Computed values

Task: estimate the HSE06 with independent particles result for CuNaO2 (C2/m, monoclinic).
Answer: independent-particle optical dielectric constant from the HSE06 band structure 4.47

Q: What does HSE06 with independent particles give for CaCu2O4 (I41/a, tetragonal)?
A: The independent-particle optical dielectric constant from the HSE06 band structure is 5.86.